Calculated properties

We ran r2SCAN on L21 GaTiNi₂ and found that its rigidity modulus is 56 GPa and its E is 153 GPa. We ran r2SCAN on orthorhombic Al₂PdMg (Cmcm) and found that its rigidity modulus is 42 GPa and its E is 109 GPa. When cubic ReNb (Fd3̄m) is calculated with r2SCAN, the rigidity modulus is 136 GPa and the E is 351 GPa. We ran r2SCAN+rVV10 on plumboselite (Pb₃O₅Se) (Cmc2₁) and found that its rigidity modulus is 18 GPa and its E is 48 GPa. When Ca3NpN4 (I4/mmm) is calculated with r2SCAN, the rigidity modulus is 80.7 GPa and the E is 199 GPa. We ran r2SCAN+rVV10 on monoclinic HgBO₂ (P2₁/c) and found that its rigidity modulus is 17 GPa and its E is 45 GPa. When LaAlSi (I41md) is calculated with r2SCAN, the rigidity modulus is 59.5 GPa and the E is 144 GPa. When monoclinic BiNa₃O₄ (P2/c) is calculated with r2SCAN, the rigidity modulus is 45.1 GPa and the E is 111 GPa. We ran r2SCAN on Lu2BiO2 (I4/mmm) and found that its rigidity modulus is 38 GPa and its E is 98 GPa. When CsPtAlO4 (Pmmn) is calculated with r2SCAN+rVV10, the rigidity modulus is 34 GPa and the E is 90 GPa. We ran r2SCAN on orthorhombic IrYGe (Pnma) and found that its rigidity modulus is 72 GPa and its E is 185 GPa. We ran r2SCAN on cubic BePtSi (F4̄3m) and found that its rigidity modulus is 6 GPa and its E is 16 GPa.